Calculated properties

With rev-vdW-DF2, we obtain for substitutional W on one Si site 1.9 Å below the Si-terminated PtSi(011) surface (axis convention b < a < c) a Δz of W from the topmost clean-surface atoms (positive outward) of -1.96 angstrom, a deviation of the tungsten atom from the regular lattice position of 0.69 angstrom, a shortest W–Si distance of 2.42 angstrom, a shortest W–Pt distance of 2.59 angstrom, a QTAIM charge of W of 0.76 e and a maximum atomic displacement d_max in the host of 1.13 angstrom.
With r²SCAN, we obtain for an O atom (bonded to 2 In, 1 Ga and 1 Zn at 1.91 to 2.53 Å) in amorphous In-Ga-Zn oxide (In:Ga:Zn = 2:1:1) (defect-free, quenched sample 1) (remark: such values missed their lab check; a learned potential made the glass) a nuclear quadrupole coupling constant C_Q of ¹⁷O of 4.44 MHz and an asymmetry ηQ of the quadrupole coupling tensor of 0.22.
With PBEsol ΔSCF on r2SCAN+rVV10 geometries, we obtain for a surface Hf atom (bonded to 4 O, and to O of the adsorbate; 0.8 Å below the adsorbate-free surface's top heavy atom) beside reacted MeOH (split into CH3O (on Hf) and H (on O)) on pristine monoclinic HfO2(001) (at a coverage of 0.95/nm²) (remark: its lab check passed, but had no case like this; the surface is metastable, as it has a lower form; other products may be lower; less sure for a transition metal in a compound) a Hf 4f7/2 chemical shift referenced to the substrate's own Hf 4f7/2 line of -0.30 eV.
With PBEsol, we obtain for Zn/Ta co-substituted AlN in the layered hexagonal phase, kept flat, with cation-site fractions of 16.7% and 8.33%, respectively (fully relaxed, single Al36Zn8Ta4N48 SQS) (remark: not checked against measurements) an a-axis lattice parameter of 3.351 angstrom and a c-axis lattice constant of 4.251 angstrom.
With r2SCAN+rVV10, we obtain for the reaction O-SiHCl2* + H2O → O-SiHCl(OH)* + HCl (co-reactant's ligand exchange; following O-H* + SiHCl3 → O-SiHCl2* + HCl; the grafted Si is bonded to one O of the surface) on α-cristobalite SiO2(101) surface with a single-silanol density of 4.9 nm⁻² (1.63 nm² surface cell) a zero-point energy correction to the adsorption energy before reaction of 0.12 eV and a change in the reaction energy on including ZPE, for separated reactants going to separated products of -0.02 eV.
With transition-state theory on rev-vdW-DF2//r2SCAN+rVV10, we obtain for the reaction H* + H* → H2(g) (recombinative desorption) at two bonded surface atoms (Ga-H and N-H) on otherwise clean GaN(10-10), with one Al atom in the nearest like top site that isn't bonded to the site (1.32 nm² surface cell) (remark: r2SCAN+rVV10 missed its lab check on barriers) a log10[k(700 °C)/s⁻¹] of 1.6, a log10[k(900 °C)/s⁻¹] of 3.6 and a log10[k(1100 °C)/s⁻¹] of 5.1.
Calculations on HF adsorbate on a fluorinated wz-ZnO(0001) slab with 5.6 bridging F per nm² (molecularly adsorbed at 0.92 per nm²) with r2SCAN+rVV10 (remark: the slab has an unscreened polarization field; a bond of the surface opens) yield a shortest bond from adsorbate F to surface Zn of 2.03 angstrom, a shortest H-bond donated by the adsorbate (F–H···F, H···acceptor distance) of 1.24 angstrom and a maximum adsorption-induced F–H bond length change of 0.143 angstrom.
With B2GP-PLYP-D3(BJ)//ωB97X-D3(BJ), we obtain for the gas-phase ion-pair formation e⁻ + SnMe3(SiH3) → SnMe3⁺ + SiH3⁻ + e⁻ (remark: not checked against measurements) a thermochemical threshold at 0 K of 7.93 eV.